First-principles data

Compound; Symmetry; System; Functional; Lowering of the kink energy by relaxation [meV]; Number of missing neighbours per kink (within 3.32 Å, beyond the straight step's)
cubic Pt; Fm-3m; kink in the close-packed type-B ledge, whose riser is a triangular microfacet, on the (111) surface, derived from the unreconstructed high-index (13 15 7) face with one kink every 9.7 Å and 8.0 Å wide terraces; PBEsol; -12; 1